Calculated properties

| Compound | Symmetry | Method | Remark | Difference between the lowest direct and fundamental band gaps (E_dir − Eg) in DD-r2SCANH [eV] |
|---|---|---|---|---|
| Bi4CdO8 | P-1, triclinic | DD-r²SCANH with spin-orbit coupling | - | 0.25 |
| ordered CdTe0.2Se0.8 | I-4, tetragonal | DD-r²SCANH with spin-orbit coupling | - | 0.00 |
| HfTeO5 | C2/c | DD-r²SCANH with spin-orbit coupling | - | 0.20 |
| KBePO4 | Pna21, orthorhombic | DD-r²SCANH | - | 0.00 |
| orthorhombic Al2Mo3O12 | - | DD-r²SCANH with spin-orbit coupling | - | 0.05 |
| BaPd2S4 | P21/m | DD-r²SCANH with spin-orbit coupling | - | 0.18 |
| K4Zr5O12 | P-3m1, trigonal | DD-r²SCANH with spin-orbit coupling | - | 0.00 |
| Ra3Sb2O8 | R-3m, rhombohedral | DD-r²SCANH with spin-orbit coupling | - | 0.00 |
| KMgBi | P4/nmm | DD-r²SCANH with spin-orbit coupling | - | 0.00 |
| Y3AlO6 | Cmc21, orthorhombic | DD-r²SCANH with spin-orbit coupling | - | 0.14 |
| HoOF | R-3m | DD-r²SCANH | 4f levels left out | 0.00 |
| BeSnP2 | I-42d | DD-r²SCANH with spin-orbit coupling | - | 0.16 |